Computed values

omega-Ti was studied in PBEsol, where its density of states within about 0.2 eV of the Fermi level equals 0.997 states/eV per atom and its mean Fermi velocity equals 2.280 10⁵ m/s.
TiRu2MoN4 (No. 164) was studied in r²SCAN, where its density of states within about 0.2 eV of the Fermi level equals 0.816 states/eV per atom.
Within PBEsol, CuZn5Ga4 (No. 166) is found to have a density of states within about 0.2 eV of the Fermi level of 0.258 states/eV per atom, an elastic constant C11 of 117.8 GPa, an elastic constant C12 of 70.44 GPa, an elastic constant C13 of 59.95 GPa, an elastic constant C33 of 91.33 GPa and an elastic constant C44 of 14.06 GPa.
MnRhPtNi (No. 47) was studied in r²SCAN, where its density of states within about 0.2 eV of the Fermi level equals 1.013 states/eV per atom, its mean Fermi velocity equals 3.141 10⁵ m/s, its spin polarisation near the Fermi level equals 8.42 % and its largest spin moment on one atom equals 3.744 μB.
Within rMS-RPBEl, MnPd2PtNi4 (P4/mmm) is found to have a density of states within about 0.2 eV of the Fermi level of 1.020 states/eV per atom, a spin polarisation near the Fermi level of -56.15 % and a largest spin moment on one atom of 3.794 μB.
Within HSE06, FePd3Au (No. 63) (in the FePd3Cu lattice) is found to have a density of states within about 0.2 eV of the Fermi level of 0.303 states/eV per atom, a spin polarisation near the Fermi level of -34.40 % and a largest spin moment on one atom of 3.785 μB.
Within AM05, Zr4TaC5 (No. 87) is found to have a density of states within about 0.2 eV of the Fermi level of 0.208 states/eV per atom.
Within r²SCAN, WNi2 (No. 63) (+2% biaxial strain parallel to (001)) is found to have a density of states within about 0.2 eV of the Fermi level of 0.714 states/eV per atom, an energy relative to the unstrained cell of 15.01 meV/atom and a mean in-plane stress, positive in tension of 9.828 GPa.
Within r2SCAN-L, RuVCoGa (No. 216) (in the RuFeCoGa lattice) is found to have a density of states within about 0.2 eV of the Fermi level of 0.714 states/eV per atom, a mean Fermi velocity of 2.078 10⁵ m/s, a spin polarisation near the Fermi level of 93.47 % and a largest spin moment on one atom of 0.889 μB.
Y3RhPd2Ga3 (No. 189) (in the Sc3RhPd2Ga3 lattice) was studied in PBEsol, where its density of states within about 0.2 eV of the Fermi level equals 0.598 states/eV per atom.
YAu3B2 (No. 191) was studied in v2-sregTM, where its density of states within about 0.2 eV of the Fermi level equals 0.544 states/eV per atom.
Within LDA (VWN), Co2Ga2Ge (No. 164) is found to have a density of states within about 0.2 eV of the Fermi level of 0.654 states/eV per atom.
Within r²SCAN, In3BSb4 (No. 123) (remark: doubtful) is found to have a density of states within about 0.2 eV of the Fermi level of 0.453 states/eV per atom.
Within GFN1-xTB (tight binding), GeC (No. 156) (-1% biaxial strain parallel to (0001)) (remark: doubtful: it relaxed to a cell whose proportions differ from the given one's by over 8%) is found to have a density of states within about 0.2 eV of the Fermi level of 0.210 states/eV per atom, an energy relative to the unstrained cell of 3.134 meV/atom and a mean in-plane stress, positive in tension of -3.786 GPa.
Ti2Ta3Hf3 (No. 71) was studied in LDA, where its density of states within about 0.2 eV of the Fermi level equals 1.844 states/eV per atom.
BaV2SnO6 (P4/mmm) was studied in r2SCAN-L, where its density of states within about 0.2 eV of the Fermi level equals 0.355 states/eV per atom, its spin polarisation near the Fermi level equals 87.13 % and its largest spin moment on one atom equals 1.029 μB.
Hf2Si (No. 140) (uniaxial strain ∥ [100]: -3%) was studied in PBEsol, where its density of states within about 0.2 eV of the Fermi level equals 0.425 states/eV per atom, its energy relative to the unstrained cell equals 12.02 meV/atom and its uniaxial stress, positive in tension equals -6.954 GPa.
Ni4Cu3Zn (No. 139) (-2.4% (100) biaxial strain, out-of-plane dimension fixed) was studied in MGGAC (remark: doubtful: the average over energy may be far from the value at the Fermi level itself, and can even change the other way), where its density of states within about 0.2 eV of the Fermi level equals 0.985 states/eV per atom.
Pt2In (No. 194) (+2% biaxial strain parallel to (0001)) was studied in HSE06, where its density of states within about 0.2 eV of the Fermi level equals 0.256 states/eV per atom, its energy relative to the unstrained cell equals 16.78 meV/atom and its mean in-plane stress, positive in tension equals 7.613 GPa.
Within PBEsol, GeSe (No. 194) (-2.4% biaxial strain parallel to (10-10)) is found to have a density of states within about 0.2 eV of the Fermi level of 0.252 states/eV per atom, a mean Fermi velocity of 4.944 10⁵ m/s, an energy relative to the unstrained cell of 8.065 meV/atom and a mean in-plane stress, positive in tension of -2.584 GPa.
Ca2In6Cd (No. 164) (in the Sr2In6Cd lattice) was studied in PBEsol+SOC, where its density of states within about 0.2 eV of the Fermi level equals 0.416 states/eV per atom.
YScSe (P4/nmm) (on the lattice of YScTe) was studied in HSE03, where its density of states within about 0.2 eV of the Fermi level equals 0.728 states/eV per atom.
Within rMS-RPBEl, Ir4Al5Ge (No. 65) is found to have a density of states within about 0.2 eV of the Fermi level of 0.518 states/eV per atom.
Within v2-sregTM, WNi3 (No. 194) (+3.6% biaxial strain parallel to (11-20)) is found to have a density of states within about 0.2 eV of the Fermi level of 0.892 states/eV per atom.
Ti2Rh (No. 139) (uniaxial strain ∥ [001]: -1.5%) was studied in MS-PBEl, where its density of states within about 0.2 eV of the Fermi level equals 0.440 states/eV per atom, its mean Fermi velocity equals 4.170 10⁵ m/s, its energy relative to the unstrained cell equals 2.241 meV/atom and its uniaxial stress, positive in tension equals -2.898 GPa.
Within r2SCAN+SOC, Ti2Ir2Co2MgGa (No. 115) is found to have a density of states within about 0.2 eV of the Fermi level of 0.329 states/eV per atom, a largest spin moment on one atom of 1.136 μB and a largest orbital moment on one atom, in size of 0.022 μB.
NbMo4 (No. 12) was studied in r²SCAN, where its density of states within about 0.2 eV of the Fermi level equals 0.498 states/eV per atom.
Within HSE06, BaPtHgGa2 (No. 119) is found to have a density of states within about 0.2 eV of the Fermi level of 0.384 states/eV per atom.
Fr2PdF5 (No. 123) (+1% biaxial strain parallel to (001)) was studied in MS-B86bl, where its density of states within about 0.2 eV of the Fermi level equals 0.071 states/eV per atom.
Within PBEsol, ZnPbTeO6 (No. 149) is found to have a density of states within about 0.2 eV of the Fermi level of 0.300 states/eV per atom.
Within BEEF-vdW, Ni2CuAl5 (No. 44) is found to have a density of states within about 0.2 eV of the Fermi level of 0.420 states/eV per atom.
ZrPt2Se3Te3 (No. 156) was studied in r2SCAN+D3(BJ), where its density of states within about 0.2 eV of the Fermi level equals 0.210 states/eV per atom, its shear modulus (Hill average) equals 28.83 GPa, its Young's modulus (Hill average) equals 70.73 GPa, its elastic constant C11 equals 135.0 GPa, its elastic constant C12 equals 37.93 GPa and its elastic constant C13 equals 23.99 GPa.